DFT results

[PBE+D3(BJ)] Janus SnSSe: heat of formation = -0.44 eV/atom
[DFT (PBE)] Ba3 Nb1 O9 Sn1 Zr1 (Amm2, orthorhombic): heat of formation = -2.74 eV/atom
[PET-OMAD-S (machine-learned potential)] LaSc3N4 (Pm-3m), Imma order with 50% unlike pairs: heat of formation = -1.53 eV/atom
[PET-OMat-S (machine-learned potential)] Cd1 Ni1 Pb8 (C222, orthorhombic): heat of formation = 0.05 eV/atom
[revPBE] Hf2 V1 (P-6m2, hexagonal) (remark: doubtful: it includes the strain energy of another functional's geometry): heat of formation = 0.24 eV/atom
[PBE+U] Cd1 Fe1 Nb1 O5 (C2/c, monoclinic): heat of formation = -2.15 eV/atom
[RPBE] C4 Sr1 Zr1 (C2/m, monoclinic) (remark: doubtful: it includes the strain energy of another functional's geometry): heat of formation = -0.04 eV/atom
[DFT (PBE)] zinc blende SnC: heat of formation = 0.75 eV/atom
[MACE-MPA-0 (machine-learned potential)] Ni2MgSn (Fm-3m): heat of formation = -0.28 eV/atom
[DFT (PBEsol)] Mo1 N1 Ta1 (I-4m2, tetragonal): heat of formation = -0.78 eV/atom
[RPBE] Nb1 S3 Se5 W3 (Cm, monoclinic) (remark: doubtful: it includes the strain energy of another functional's geometry): heat of formation = -0.59 eV/atom
[MACE-MPA-0 (machine-learned potential)] Sn3Hf3P5N3 (P-6): heat of formation = -0.31 eV/atom
[SevenNet-l3i5+D3(BJ) (machine-learned potential)] O6 Si2 Zr1 (C2, monoclinic): heat of formation = -2.90 eV/atom
[DFT (PBE)] N2 Nb1 Zr1 (P-3m1, trigonal) (remark: doubtful: it includes the strain energy of another functional's geometry): heat of formation = -1.40 eV/atom
[DFT (PBEsol)] Ru2CoIrSi8 (R3m): heat of formation = -0.44 eV/atom
[PET-OMat-S (machine-learned potential)] In2B3N4P (R3m) (remark: doubtful: it includes the strain energy of another functional's geometry): heat of formation = -0.14 eV/atom